Relaxed structures from a DFT study of CH3CHI adsorbed on Ir(111) precovered with 4.8 I per nm²

They can include metastable forms and reference structures, such as a clean host or a free molecule. Learned potentials proposed many of the starting structures, and made any amorphous part.

A slab (C2H4I6Ir96), relaxed in rev-vdW-DF2 with the first 64 atoms held:
108
Lattice="10.9144 0 0 -5.4572 9.4522 0 0 0 27.5" pbc="T T F"
Ir 1.364 0.788 6
Ir 4.093 0.788 6
Ir 6.822 0.788 6
Ir 9.55 0.788 6
Ir 0 3.151 6
Ir 2.729 3.151 6
Ir 5.457 3.151 6
Ir 8.186 3.151 6
Ir -1.364 5.514 6
Ir 1.364 5.514 6
Ir 4.093 5.514 6
Ir 6.822 5.514 6
Ir -2.729 7.877 6
Ir 0 7.877 6
Ir 2.729 7.877 6
Ir 5.457 7.877 6
Ir 0 0 8.228
Ir 2.729 0 8.228
Ir 5.457 0 8.228
Ir 8.186 0 8.228
Ir -1.364 2.363 8.228
Ir 1.364 2.363 8.228
Ir 4.093 2.363 8.228
Ir 6.822 2.363 8.228
Ir -2.729 4.726 8.228
Ir 0 4.726 8.228
Ir 2.729 4.726 8.228
Ir 5.457 4.726 8.228
Ir -4.093 7.089 8.228
Ir -1.364 7.089 8.228
Ir 1.364 7.089 8.228
Ir 4.093 7.089 8.228
Ir 0 1.575 10.456
Ir 2.729 1.575 10.456
Ir 5.457 1.575 10.456
Ir 8.186 1.575 10.456
Ir -1.364 3.938 10.456
Ir 1.364 3.938 10.456
Ir 4.093 3.938 10.456
Ir 6.822 3.938 10.456
Ir -2.729 6.301 10.456
Ir 0 6.301 10.456
Ir 2.729 6.301 10.456
Ir 5.457 6.301 10.456
Ir -4.093 8.665 10.456
Ir -1.364 8.665 10.456
Ir 1.364 8.665 10.456
Ir 4.093 8.665 10.456
Ir 1.364 0.788 12.684
Ir 4.093 0.788 12.684
Ir 6.822 0.788 12.684
Ir 9.55 0.788 12.684
Ir 0 3.151 12.684
Ir 2.729 3.151 12.684
Ir 5.457 3.151 12.684
Ir 8.186 3.151 12.684
Ir -1.364 5.514 12.684
Ir 1.364 5.514 12.684
Ir 4.093 5.514 12.684
Ir 6.822 5.514 12.684
Ir -2.729 7.877 12.684
Ir 0 7.877 12.684
Ir 2.729 7.877 12.684
Ir 5.457 7.877 12.684
Ir 2.735 0.001 14.877
Ir -1.351 2.364 14.875
Ir 1.365 2.376 14.917
Ir 4.085 2.357 14.89
Ir 6.828 2.351 14.884
Ir -2.716 4.722 14.921
Ir 0.009 4.737 14.942
Ir 2.732 4.732 14.946
Ir 5.462 4.726 14.893
Ir -4.082 7.096 14.909
Ir -1.358 7.075 14.937
Ir 1.351 7.065 14.912
Ir 4.105 7.078 14.915
Ir 0.017 9.427 14.934
Ir 2.733 9.443 14.894
Ir -5.453 9.45 14.913
Ir 6.842 3.908 17.05
Ir 5.477 1.531 17.069
Ir 0.004 1.579 17.073
Ir 2.736 1.591 17.059
Ir 8.191 1.554 17.072
Ir -1.361 3.933 17.079
Ir 4.095 3.936 17.08
Ir -2.732 6.298 17.117
Ir 2.738 6.277 17.096
Ir 5.482 6.295 17.105
Ir -4.082 8.682 17.07
Ir -1.35 8.667 17.092
Ir 1.352 8.662 17.094
Ir 4.139 8.667 17.068
Ir 1.392 3.952 17.193
Ir -0.025 6.31 17.384
C -0.381 6.217 19.242
I 2.658 0.238 19.35
I 9.491 2.295 19.347
I 5.53 2.912 19.346
I 2.941 7.904 19.336
I 6.741 6.299 19.547
H -0.818 5.275 19.607
I 1.776 4.01 19.871
H 0.04 8.217 20.017
C -0.306 7.227 20.33
H -1.316 7.322 20.774
H 0.338 6.841 21.14

A slab (C2H4I6Ir96), relaxed in rev-vdW-DF2 with the first 64 atoms held:
108
Lattice="10.9144 0 0 -5.4572 9.4522 0 0 0 27.5" pbc="T T F"
Ir 1.364 0.788 6
Ir 4.093 0.788 6
Ir 6.822 0.788 6
Ir 9.55 0.788 6
Ir 0 3.151 6
Ir 2.729 3.151 6
Ir 5.457 3.151 6
Ir 8.186 3.151 6
Ir -1.364 5.514 6
Ir 1.364 5.514 6
Ir 4.093 5.514 6
Ir 6.822 5.514 6
Ir -2.729 7.877 6
Ir 0 7.877 6
Ir 2.729 7.877 6
Ir 5.457 7.877 6
Ir 0 0 8.228
Ir 2.729 0 8.228
Ir 5.457 0 8.228
Ir 8.186 0 8.228
Ir -1.364 2.363 8.228
Ir 1.364 2.363 8.228
Ir 4.093 2.363 8.228
Ir 6.822 2.363 8.228
Ir -2.729 4.726 8.228
Ir 0 4.726 8.228
Ir 2.729 4.726 8.228
Ir 5.457 4.726 8.228
Ir -4.093 7.089 8.228
Ir -1.364 7.089 8.228
Ir 1.364 7.089 8.228
Ir 4.093 7.089 8.228
Ir 0 1.575 10.456
Ir 2.729 1.575 10.456
Ir 5.457 1.575 10.456
Ir 8.186 1.575 10.456
Ir -1.364 3.938 10.456
Ir 1.364 3.938 10.456
Ir 4.093 3.938 10.456
Ir 6.822 3.938 10.456
Ir -2.729 6.301 10.456
Ir 0 6.301 10.456
Ir 2.729 6.301 10.456
Ir 5.457 6.301 10.456
Ir -4.093 8.665 10.456
Ir -1.364 8.665 10.456
Ir 1.364 8.665 10.456
Ir 4.093 8.665 10.456
Ir 1.364 0.788 12.684
Ir 4.093 0.788 12.684
Ir 6.822 0.788 12.684
Ir 9.55 0.788 12.684
Ir 0 3.151 12.684
Ir 2.729 3.151 12.684
Ir 5.457 3.151 12.684
Ir 8.186 3.151 12.684
Ir -1.364 5.514 12.684
Ir 1.364 5.514 12.684
Ir 4.093 5.514 12.684
Ir 6.822 5.514 12.684
Ir -2.729 7.877 12.684
Ir 0 7.877 12.684
Ir 2.729 7.877 12.684
Ir 5.457 7.877 12.684
Ir -0.001 0.005 14.922
Ir 2.734 0.001 14.882
Ir 1.386 2.359 14.899
Ir 4.11 2.362 14.948
Ir 6.815 2.371 14.923
Ir 9.552 2.352 14.882
Ir -2.715 4.717 14.907
Ir 0.01 4.725 14.888
Ir 2.728 4.718 14.934
Ir 5.453 4.723 14.935
Ir -1.368 7.095 14.911
Ir 1.372 7.1 14.899
Ir 4.098 7.088 14.879
Ir 6.823 7.08 14.908
Ir 0.007 9.444 14.917
Ir 2.718 9.441 14.912
Ir 0.02 6.307 17.048
Ir -0.003 1.544 17.072
Ir 2.75 1.569 17.079
Ir 5.493 1.577 17.145
Ir 8.193 1.563 17.054
Ir -1.359 3.932 17.066
Ir 6.845 3.931 17.111
Ir 1.388 3.961 17.086
Ir -2.691 6.285 17.105
Ir 2.714 6.305 17.063
Ir 5.435 6.309 17.071
Ir -1.349 8.635 17.086
Ir -4.08 8.66 17.07
Ir 4.086 8.687 17.091
Ir 4.088 3.949 17.197
Ir 1.369 8.631 17.238
I 0.016 3.067 19.323
C 1.376 8.686 19.296
I -2.815 9.388 19.343
I 4.537 7.421 19.408
I 7.604 5.143 19.488
H 2.389 8.86 19.673
I 6.03 1.301 19.759
H -0.387 7.508 19.845
I 3.799 3.936 19.879
H 1.18 6.677 19.975
C 0.666 7.643 20.131
H 0.718 7.878 21.209
